Q: What does rev-vdW-DF2 give for PbFCl-type strontium fluoroiodide?
A: The net moment is 0.0 μB per atom.